Computed values

compound, space group, case, functional, remark, result
ferroelectric orthorhombic HfO2, -, "hafnium-site tantalum, net spin 1 μB at charge -4 and 0 μB at charge -5", DFT-HSE06, an unsure charge correction; such values missed their lab check, "Franck–Condon shift dFC in charge state -4, from the geometry of charge state -5 0.77 eV; S (q = -4, from the q = -5 geometry) 23; effective phonon frequency ħΩ for charge state -4 in the -4/-5 configuration coordinate diagram 24 meV; Franck–Condon shift dFC in charge state -5, from the geometry of charge state -4 0.73 eV; S (q = -5, from the q = -4 geometry) 21; effective phonon frequency ħΩ for charge state -5 in the -4/-5 configuration coordinate diagram 25 meV"
"(0001) surface of fluorinated α-Al2O3, 15.3 F atoms/nm²", -, "reaction Al* + 3 F* + HNMe2(g) → Al vacancy + AlF2(NMe2)(g) + HF(g) at a top Al atom (originally bonded to 3 O and 3 F), 1.37 nm² cell", RPBE//r2SCAN+rVV10, r2SCAN+rVV10 missed its lab check on which materials etch, overall reaction energy per removed atom 3.37 eV
gaseous AsMe2(NiPr2), -, -, PBE0-D3(BJ), -, As-C bond length (central atom to ligand) 1.959 Å; As-N bond length (central atom to ligand) 1.842 Å; IAO atomic charge at the As center 0.68 e; Q_Bader of the central As 1.13 e
SiMe3(NHSiMe3) adsorbed on bare anatase TiO2(101), -, "coverage 0.52 per nm², intact", r2SCAN+rVV10, -, shortest bond from adsorbate N to surface Ti 2.44 Å; largest change in Si-N bond length on adsorption 0.090 Å; largest change in N-H bond length on adsorption 0.017 Å; largest change in Si-C bond length on adsorption 0.014 Å
Mo at the coincidence interface between Ru(0001) and bcc Ta(110), -, "one solute atom per 0.76 nm², matched at 6:5 surface cells, rotated by 19.5°, Ta strained by 0.2% and -1.8%", DFT-r2SCAN, "this method missed its lab check; an idealized interface, with no sites tried inside the Ta; the conductor would break within itself first", "Rice-Wang change in work of separation per solute atom, solute on the Ru fracture surface (negative if embrittling) -0.26 eV; work of separation with solute minus that without, per area (solute on the Ru side of the fracture) -0.05 J/m2"
a single Cu adatom on Mo(110) with Mg in a quarter of its top layer, -, -, transition-state theory on PBEsol with r2SCAN+rVV10's prefactor, not checked against measurements; the added element's arrangement is assumed, hop frequency per pathway in the easiest direction at 25 °C 1.2 s⁻¹; hop frequency per pathway in the easiest direction at 100 °C 400 s⁻¹; hop frequency per pathway in the easiest direction at 250 °C 300000 s⁻¹; hop frequency per pathway in the easiest direction at 400 °C 1.2e+07 s⁻¹
reaction H2O + InCl2(AsH2)(H2O) → AsH3 + InCl2(OH)(H2O) in aqueous solution, -, "undissociated molecules at 1 mol/L in pure water, no explicit solvent", ωB97M-V/SMD//B3LYP-D4, checked against only a few measurements, "ΔG at 25 °C 50.2 kJ mol⁻¹; reaction energy (electronic, no ZPE or thermal corrections) 70.6 kJ mol⁻¹"
amorphous Si3N4 with 4.3×10¹⁴ cm⁻² NH2 and 4.3×10¹⁴ cm⁻² NH, -, "reaction N-H* + Mo(PhEt)2 → N-Mo(PhEt)(PhEt·H)* (Mo(PhEt)2 = bis(ethylbenzene)molybdenum), 1.16 nm² cell", HSE06-D3(BJ)//r2SCAN+rVV10, r2SCAN+rVV10 missed its lab check on barriers; a lower path may exist; crowded by its periodic images; its edge-sharing tetrahedra may be unusually reactive; one patch of a glass that a learned potential made; the slab has a lower form, Ea from the adsorbed state 2.02 eV
the reaction Al(Me-amd)(CH3)2* → Al(CH3)2* + Me-amd* on Ru(0001), -, "Me-amd: N,N'-dimethylacetamidinate", RPBE//rev-vdW-DF2, this method puts whole depositions too far uphill; a bond is so stretched that an adsorbate may be little more than its pieces, reaction energy for separately adsorbed reactants and products -0.30 eV
surface reaction Ru(CH3CH(CH2)CH3)Cl3(ads) + H(ads) → RuCl3(ads) + CH3CH(CH3)CH3(ads) on aluminum-terminated RuAl(100), -, -, rev-vdW-DF2, -, "r(Ru···C) of the scissile bond in the transition structure 2.29 Å; C-H bond length in the transition state (forming bond) 1.45 Å; abs(ν_imag) at the TS, rigid slab 763 cm^-1; net QTAIM charge on the adsorbate in the transition state -2.64 e; zero-point vibrational energy correction to the forward reaction barrier 0.02 eV"
cristobalite-like GeSe2, I-42d, "germanium-site lanthanum, with the pure elements as reservoirs", DFT-HSE06, a hybrid suits this metal reservoir poorly; not checked against measurements, "formation energy ΔEf with the Fermi level at the center of the bandgap -2.52 eV; energetically most favorable charge state, Fermi level halfway between VBM and CBM -1 e; E_form at the VBM (q = +1) -2.89 eV; E_form at the VBM (q = 0) -2.11 eV; E_form at the VBM (q = -1) -1.28 eV"
oxygen vacancy in an O-excess (1.1 nm⁻²) stack of amorphous SiO2 between Ru(0001) electrodes, -, "10.3 Å from the electrode's outer plane at interface 2, in the amorphous SiO2, at a site bonded to 2 Si, 10.5×10¹³ per cm²", LAK, one site in one model, "charge state q(EF = EF,electrode) 0.00 e; number of electrons donated to the metal gate by the defect, Bader partitioning 0.00"
step in which adsorbed WOF4 and adsorbed Zn react to give adsorbed WOF3 and adsorbed ZnF on W(110), -, -, harmonic transition-state theory on rev-vdW-DF2, "this method missed its lab check on barriers; only an estimate, as no saddle converged", log10 of the reverse reaction rate per site in s⁻¹ at unit coverages and 300 °C 8.4
hydroxylated m-ZrO2(-111) with 4.5 bridging OH/nm², -, "reaction MoCl5 → MoCl4* + Cl* at a full inhibitor layer of bis(dimethylamino)dimethylsilane (bound by SiMe2(NMe2)2 + H* → SiC4H12N* + C2H7N; 2.3 per nm²), 1.33 nm² cell", optB88-vdW//r2SCAN+rVV10, "not checked against measurements; from a constrained structure, not a true saddle; the reference layer relaxed to a lower form", "apparent barrier (transition state vs. separated reactants) 3.31 eV; Ea from the adsorbed state 3.88 eV; ETS(inhibited) − ETS(uninhibited), each at its best site 6.04 eV"
gaseous PH2Br, -, name: bromophosphine, ωB97X-D3(BJ), -, center-to-ligand P-H separation 1.415 Å; R_P–Br 2.224 Å; Br–P–H angle 96 °; H-P-H bond angle 93 °
the gas-phase dissociative electron attachment e⁻ + SiOBr2 → SiBr2⁻ + O, -, -, CCSD(T)//ωB97X-D3(BJ), not checked against measurements, thermodynamic energy threshold E_thr at 0 K 4.01 eV
MeCpH adsorbed on Rh(111), -, MeCpH: 1-methylcyclopentadiene, rev-vdW-DF2, this method missed its lab check, E_ads (negative if bound) -2.37 eV; formation energy referenced to gas-phase CH4 and H2 4.10 eV
the intermediate in the aqueous oxidation of the Si-Si bond of Si(SiH3)(OH)2-SiH3 (a cluster model of silicon) by peracetic acid with HF, -, "3 further explicit waters, etchant at 1 mol/L, its parts already together, multistep oxidation; at this point: adduct", ωB97M-V/SMD//B3LYP-D4, -, WBI of the Si–Si bond to the leaving group 0.88; central Si atomic charge (IAO) 1.06 e; IAO partial charge of the leaving silicon atom 0.33 e
V_O in amorphous In-Ga-Zn-O (In:Ga:Zn = 3:1:1 at. ratio), -, mean over sites, HISS + transition-state theory with r2SCAN prefactors, a learned potential made the glass; not checked against measurements, "log₁₀ Γv (Γv in s⁻¹), minimum-barrier vacancy hop, charge +2, T = 100 °C 4.5; log₁₀ Γv (Γv in s⁻¹), minimum-barrier vacancy hop, charge +2, T = 250 °C 6.8; log₁₀ Γv (Γv in s⁻¹), minimum-barrier vacancy hop, charge +2, T = 400 °C 8.2"
one Sb adatom on free-standing monolayer 1H-MoS2 with a 21.8° pentagon/heptagon tilt grain boundary (Mo-Mo bonded), -, -, RPBE on r2SCAN+rVV10 geometries, not checked against measurements; the saddle is unconfirmed, penetration barrier through the sheet from the landing site 2.58 eV
cubic AlNi, Pm-3m, "under a constant hydrostatic pressure of 8 GPa, in tension along [111], other stresses relaxed, stress and strain counted from the hydrostatic state", DFT-r2SCAN, past the first instability in r2SCAN, length of the most stretched Ni–Al bond at 30% tensile strain 3.177 Å; length of the most stretched Ni–Al bond at 32.5% tensile strain 3.238 Å
amorphous In-Ga-Zn oxide (In:Ga:Zn = 1:2:1), -, "O atom (bonded to 1 In and 2 Ga at 1.86 to 2.16 Å) (the higher in coupling of 2 such), defect-free, quenched sample 4", LAK on r2SCAN geometries, such values missed their lab check; a learned potential made the glass, ¹⁷O quadrupolar coupling constant C_Q 5.57 MHz
amorphous SiO2 with 4.1×10¹⁴ OH/cm², -, "reaction Ru(dmbd)(CO)3 → Ru(dmbd)(CO)2* + CO (Ru(dmbd)(CO)3 = tricarbonyl(2,3-dimethylbutadiene)ruthenium) at a full inhibitor layer of trimethoxy(propyl)silane (bound by Si(nPr)(OMe)3 + H* → SiC5H13O2* + CH4O; 2.8 per nm²), 1.45 nm² cell, gas at 10 Pa", transition-state theory on ωB97M-V//r2SCAN+rVV10, "not checked against measurements; from a constrained structure, not a true saddle; one patch of a glass that a learned potential made; the slab has a lower form; with estimated vibrations", "log10 k_fwd (k_fwd in s⁻¹, adsorbed reactant) at 250 °C -33.9"
short-circuited Ag(001)/KNbO3(001)/Ag(001) capacitor with a tetragonal P4mm film, -, "17 cation planes thick, ending in NbO2, fcc Ag strained to fit the film, abrupt single-domain model, polarity named as it started", r2SCAN+rVV10, "not checked against measurements; the film lost most of its polarization as it relaxed; sensitive to the k-mesh; carriers spilled into the film in r2SCAN+rVV10, so barriers and fields reflect a pinned band edge, not the interface; rough, as the potential in the film isn't linear", internal electric field along the film normal (positive along the polarization) 0.1 MV/cm